Calculated properties

monoclinic O2Zr in P21/c
functional: DFT-LDA
minimum Zr–neighbor distance d_min: 2.046 Å